DFT results

Crystal  System  Theory  Remark  Distance of the molecule's sulfur atom from the attacked silicon atom [Å]
methyl-terminated OSG (SiCOH) with Me/Si ≈ 0.67 (Si27C18O45H54 cell)  reaction Si-CH3 + H2S → Si-SH + CH4 of one molecule with one Si-CH3 bond, product geometry, one site chosen for a low TS energy (before reaction: bond length 1.84 Å, Si under attack bound to 3 O and 1 C, departing C bound to 3 H and 1 Si at 109°, 112° and 112° from the bond)  r²SCAN+rVV10  the glass is a bond-switching model  2.13